* Ca6ZrSe8 (space group Fm-3m): G0W0 with spin-orbit coupling theoretical energy gap 3.10 eV
* PdCrSbO6 (space group #102): r²SCAN+U largest atomic magnetic moment 2.38 Bohr magnetons, spontaneous magnetization 0.00 T, E(lowest non-FM order) − E(FM) -5 meV per magnetic atom
* NiSiO3 (space group #15): r²SCAN+U modulus of elasticity in shear 61 GPa, elastic modulus 157 GPa
* KCdGeAs2 (space group #2): r²SCAN+rVV10 theoretical energy gap 1.03 eV
* Zr9S2 (space group I41/amd), (100) surface: DFT-r2SCAN specific surface energy 1.66 J/m^2
* Nb5Ni4P4 (space group #87): DFT-r2SCAN bulk modulus K 228 GPa
* Na2MgMnO4 (space group P2/c): r²SCAN+U theoretical energy gap 2.72 eV
* CaVTeO6 (space group P-31c): r²SCAN+U formation enthalpy -2.23 eV per atom
* ZnCN2 (space group I-42d): r²SCAN, Reuss's bound at 300 K BR (300 K, r2SCAN) 57.9 GPa
* Ba2AgScO4 (space group #123): DFT-HSE06 theoretical minimum direct band gap 3.31 eV, theoretical band gap in the presence of spin-orbit coupling 3.12 eV
* LiMn2P5O16 (space group #7): r²SCAN+U formation enthalpy -2.38 eV per atom
* Ni2MnTe3 (space group #11): DFT-r2SCAN formation enthalpy -0.29 eV per atom